DFT results

Formula, Symmetry, Functional, Lowest zone-center optical phonon frequency (negative if imaginary) [cm⁻¹]
Sb2Al2NAs3, P-4m2, SevenNet-l3i5 (machine-learned potential), -27.78
TaMoTiO6, P-31c, SevenNet-0 (machine-learned potential), 31.91
Co3Fe2V2, R3m, SevenNet-0 (machine-learned potential), 43.10
SrAsP, Pna2_1, PET-OMAD-S (machine-learned potential), 15.49
ScKC2O6, R-3, MACE-MPA-0+D3(BJ) (machine-learned potential), 98.51
NiCoFe2, P4/mmm, MACE-MPA-0 (machine-learned potential), 166.9
CoFePdNi, P2/m, PBEsol, 93.48
NiPt2Ta, Pmmn, PBEsol, 92.38
Bi2CaS4, R-3m, rev-vdW-DF2, 32.77
Ir3AgNiRh, Amm2, MACE-MPA-0 (machine-learned potential), -60.29
In6N2P3Sb, Pm, PET-OMat-S (machine-learned potential), 39.71
La5BaO8, I-4, SevenNet-0 (machine-learned potential), 51.85